crystal & symmetry & system & method & V/N [Å3/atom] \\
\hline
YScN$_2$ & #12 & -4.5% uniaxial deformation along [010] & MACE-MPA-0 (machine-learned potential) & 12.8 \\
Ag$_4$CuNiSn$_2$ & #6 & +0.5% uniaxial deformation along [100] & DFT-r2SCAN & 17.1 \\
CdSn$_3$Se$_4$ & #166 & - & DFT-r2SCAN & 26.2 \\
Rh5Ge & C2/m & at 9 GPa & DFT-PBEsol & 13.2 \\
CaZrNi$_2$Sb$_2$ & #160 & - & DFT-r2SCAN & 20.4 \\
Sc6Cu2ZnAg3 & I4mm & - & SevenNet-l3i5 (machine-learned potential) & 19.1 \\
TaMo$_4$Ni & #156 & - & DFT-PBEsol & 15.2 \\
VNb$_7$ & #123 & - & OFR2 & 17.1 \\